First-principles data

compound & space group & method & result \\
\hline
YCu$_{3}$O$_{4}$ & Pm$\bar{3}$n, No. 223 & r2SCAN+U & shortest Cu–O distance 1.98 angstrom; shortest Y–O distance 2.43 angstrom \\
Cs$_{3}$Ni$_{2}$Cl$_{8}$ & C2, No. 5 & r2SCAN+U+rVV10 & shortest Ni–Cl distance 2.21 angstrom; shortest Cs–Cl distance 3.42 angstrom \\
Pd$_{7}$Cu$_{4}$In & P$\bar{1}$, No. 2 & r²SCAN & shortest Pd–Cu distance 2.60 angstrom; Pd–Pd nearest-neighbor distance 2.66 angstrom; shortest Pd–In distance 2.70 angstrom \\
Be$_{3}$Mn$_{4}$Si$_{3}$O$_{12}$Se & P$\bar{4}$3n, No. 218 & r2SCAN+U & shortest Be–O distance 1.63 angstrom; shortest Si–O distance 1.63 angstrom; shortest Mn–O distance 2.07 angstrom; shortest Mn–Se distance 2.57 angstrom \\
Li$_{3}$Al$_{3}$(PO$_{4}$)$_{3}$(OH)$_{2}$F & P1, No. 1 & r²SCAN & shortest H–O distance 0.97 angstrom; shortest P–O distance 1.52 angstrom; shortest Al–O distance 1.83 angstrom; shortest Al–F distance 1.89 angstrom; shortest Li–F distance 1.94 angstrom; shortest Li–O distance 1.96 angstrom \\
Rb$_{3}$Co$_{2}$H$_{9}$ & P6$_{3}$/mmc, No. 194 & r²SCAN & shortest Co–H distance 1.50 angstrom; shortest Rb–H distance 2.92 angstrom \\
PtAu3 & I4/mmm & r²SCAN & Au–Au nearest-neighbor distance 2.85 angstrom; shortest Pt–Au distance 2.85 angstrom \\
MgAg$_{2}$Au$_{3}$ & Cmmm, No. 65 & r²SCAN & shortest Mg–Au distance 2.86 angstrom; shortest Ag–Au distance 2.89 angstrom \\